First-principles data

Formula, Symmetry, Method, Result
NaAuO, "I4/mmm, no. 139", DFT-r2SCAN, mean Bader charge on sodium atoms 0.87 e; mean Bader charge on gold atoms 0.23 e; mean Bader charge on oxygen atoms -1.10 e
MoMnGe, "I4/mmm, no. 139", DFT-r2SCAN, cell volume per atom 14.7 Å3/atom
Sr2ZnPtO6, "I4/m, no. 87", DFT-r2SCAN, imaginary part of the dielectric constant due to interband transitions at 3 eV 1.2; imaginary part of the dielectric constant due to interband transitions at 5 eV 3.9
Co3Pd, P63/mmc, DFT-r2SCAN, imaginary part of the dielectric constant due to interband transitions at 0.5 eV 52; imaginary part of the dielectric constant due to interband transitions at 0.75 eV 35; imaginary part of the dielectric constant due to interband transitions at 1 eV 32; imaginary part of the dielectric constant due to interband transitions at 1.25 eV 42; imaginary part of the dielectric constant due to interband transitions at 1.5 eV 37; imaginary part of the dielectric constant due to interband transitions at 2 eV 34